* hexagonal Sc₆NbTe₂ (P-62m): DFT (r2SCAN) closest Sc–Nb contact distance 2.75 angstrom, closest Sc–Te contact distance 3.00 angstrom
* PdIr5S8 (F-43m): DFT (r2SCAN) closest Ir–S contact distance 2.29 angstrom, closest Pd–S contact distance 2.34 angstrom
* trigonal CoTiWO₆ (P-31c): r2SCAN+U closest W–O contact distance 1.92 angstrom, closest Ti–O contact distance 1.96 angstrom, closest Co–O contact distance 2.14 angstrom
* tetragonal Mg₄In₂N (I4₁/amd): DFT (r2SCAN) closest Mg–N contact distance 2.12 angstrom, first-neighbor distance r(In–In) 2.96 angstrom
* triclinic Np₂Cl₈F (P-1): r2SCAN+rVV10 closest Np–F contact distance 2.27 angstrom, closest Np–Cl contact distance 2.47 angstrom
* cubic HfNiRhGa (F-43m): DFT (r2SCAN) closest Hf–Ni contact distance 2.67 angstrom, closest Hf–Rh contact distance 2.67 angstrom, closest Ni–Ga contact distance 2.67 angstrom
* Ca5Co3Si4O16 (P-1): r2SCAN+U closest Si–O contact distance 1.62 angstrom, closest Co–O contact distance 2.10 angstrom, closest Ca–O contact distance 2.29 angstrom
* orthorhombic LiIrB (Fddd): DFT (r2SCAN) closest Ir–B contact distance 2.07 angstrom, closest Li–B contact distance 2.37 angstrom
* tetragonal LaCu₂Sb₂O₄S₂ (I4/mmm): r2SCAN+rVV10 closest Sb–O contact distance 2.16 angstrom, closest Cu–S contact distance 2.34 angstrom, closest La–O contact distance 2.47 angstrom
* monoclinic Ca₂YAgSe₄ (P2/m): r2SCAN+rVV10 closest Y–Se contact distance 2.86 angstrom, closest Ag–Se contact distance 2.90 angstrom, closest Ca–Se contact distance 2.90 angstrom
* orthorhombic BaLa₂Cr₂TiO₉ (Cmmm): r2SCAN+U closest Cr–O contact distance 1.95 angstrom, closest Ti–O contact distance 1.95 angstrom, closest La–O contact distance 2.57 angstrom, closest Ba–O contact distance 2.79 angstrom
* triclinic RbPdHCl₆ (P-1): r2SCAN+rVV10 closest H–Cl contact distance 1.56 angstrom, closest Pd–Cl contact distance 2.33 angstrom, closest Rb–Cl contact distance 3.41 angstrom
* triclinic C₃₆H₃₀I₂P₂Pd (P-1): r2SCAN+rVV10 closest C–H contact distance 1.08 angstrom, first-neighbor distance r(C–C) 1.39 angstrom, closest C–P contact distance 1.81 angstrom, closest Pd–P contact distance 2.36 angstrom, closest Pd–I contact distance 2.63 angstrom
* hexagonal NdNi₂Al₃ (P6/mmm): DFT (r2SCAN) closest Ni–Al contact distance 2.52 angstrom, closest Nd–Ni contact distance 3.07 angstrom
* Nb8PdGe2Sb4 (I-42m): DFT (r2SCAN) first-neighbor distance r(Ge–Ge) 2.52 angstrom, closest Pd–Sb contact distance 2.65 angstrom, closest Nb–Ge contact distance 2.69 angstrom
* monoclinic MgB₁₂H₁₂ (magnesium closo-dodecaborate) (Cc): r2SCAN+rVV10 closest B–H contact distance 1.19 angstrom, closest Mg–H contact distance 2.07 angstrom
* rhombohedral CuZnSe₂ (R3m): DFT (r2SCAN) closest Cu–Se contact distance 2.38 angstrom, closest Zn–Se contact distance 2.42 angstrom
* orthorhombic Ba₂NiRhBi₄ (Amm2): r2SCAN+rVV10 closest Ni–Bi contact distance 2.57 angstrom, closest Rh–Bi contact distance 2.66 angstrom, closest Ba–Bi contact distance 3.62 angstrom
* orthorhombic RbIn₂CrF₆ (Pnnm): r2SCAN+U closest Cr–F contact distance 1.92 angstrom, closest In–F contact distance 2.34 angstrom, closest Rb–F contact distance 2.81 angstrom
* C11H10N2O5 (P-1): r2SCAN+rVV10 closest C–H contact distance 1.08 angstrom, closest C–O contact distance 1.21 angstrom, closest O–N contact distance 1.22 angstrom, closest C–N contact distance 1.37 angstrom, first-neighbor distance r(C–C) 1.38 angstrom
* monoclinic Fr₃NbF₇ (Cm): DFT (r2SCAN) closest Nb–F contact distance 2.03 angstrom, closest Fr–F contact distance 2.96 angstrom
* trigonal Li₃SmSb₂ (P-3m1): DFT (r2SCAN) closest Li–Sb contact distance 2.74 angstrom, first-neighbor distance r(Li–Li) 2.84 angstrom, closest Sm–Sb contact distance 3.21 angstrom
* triclinic CsIn₂WF₈ (P-1): r2SCAN+U closest W–F contact distance 1.94 angstrom, closest In–F contact distance 2.21 angstrom, closest Cs–F contact distance 2.93 angstrom
* CaLaMg2Au4 (P4/mmm): DFT (r2SCAN) closest Ca–Au contact distance 3.00 angstrom, closest Mg–Au contact distance 3.00 angstrom, closest La–Au contact distance 3.11 angstrom
* tetragonal Zr₄NbZn₅ (P4/mmm): DFT (r2SCAN) closest Nb–Zn contact distance 2.77 angstrom, closest Zr–Zn contact distance 2.87 angstrom
* Na3TcBr7 (Cm): r2SCAN+rVV10 closest Tc–Br contact distance 2.51 angstrom, closest Na–Br contact distance 2.75 angstrom
* orthorhombic Tb₃Ir₂Ge₃ (Cmcm): DFT (r2SCAN) closest Ir–Ge contact distance 2.48 angstrom, closest Tb–Ir contact distance 2.99 angstrom, closest Tb–Ge contact distance 3.00 angstrom
* orthorhombic RbK₂H₃ (Immm): DFT (r2SCAN) closest K–H contact distance 2.80 angstrom, closest Rb–H contact distance 2.90 angstrom
* monoclinic RbY(SO₄)₂ (P2/c): DFT (r2SCAN) closest S–O contact distance 1.45 angstrom, closest Y–O contact distance 2.27 angstrom, closest Rb–O contact distance 2.98 angstrom
* monoclinic Cs₂SrThO₄ (P2/m): DFT (r2SCAN) closest Th–O contact distance 2.28 angstrom, closest Sr–O contact distance 2.56 angstrom, closest Cs–O contact distance 3.04 angstrom
* rhombohedral Li₃CeSe₃ (R-3): DFT (r2SCAN) closest Li–Se contact distance 2.58 angstrom, closest Ce–Se contact distance 2.97 angstrom
* Rb2PtBr4 (I4/mmm): r2SCAN+rVV10 closest Pt–Br contact distance 2.45 angstrom, closest Rb–Br contact distance 3.48 angstrom